Computed values

Formula & System & Method & Remark & Result \\
\hline
α-quartz SiO$_2$(0001) slab terminated with 9.7 fluorine atoms per nm² & etch step (*O)SiF3 + CH3F(g) → *OCH3 + SiF4(g) (CH3F breaking the last Si-O back bond; once the site has reacted with 1 HF), simulation box with 1.44 nm² in-plane area & r²SCAN+rVV10 & not checked against measurements; other bonds change too & net energy change from isolated reactants to isolated products -0.12 eV; E(adsorbed products) − E(separated reactants) -0.46 eV; energy required to desorb the volatile reaction product 0.35 eV \\
pristine monoclinic HfO$_2$($\bar{1}$11) & C atom (bonded to H, C and 2 Co) of intact adsorbed dicobalt hexacarbonyl tert-butylacetylene, at a coverage of 0.76/nm² & HSE06 ΔSCF on r²SCAN+rVV10 geometries & not checked against measurements; at best metastable, as a reacted form is lower & core-level C 1s binding-energy shift (relative to C bonded to H, C and 2 Co in gaseous CCTBA) -1.23 eV \\